Simulation summary

- bare Ir(111) slab, surface Ir atom (bonded to 9 Ir, and to 2 C of the adsorbate; 0.2 Å above the adsorbate-free surface's top heavy atom; one of 2 alike) beside reacted MgCp2 (split into C5H5Mg (on Ir) and C5H5 (on Ir)), coverage = 0.98/nm2: PBEsol ΔSCF on r2SCAN+rVV10 geometries (remark: its lab check passed, but had no case like this; other products may be lower) core-level Ir 4f7/2 binding energy (from the Fermi level, calibrated to one measured line) 60.62 eV, core-level Ir 4f7/2 binding-energy shift (relative to the substrate's own line) -0.19 eV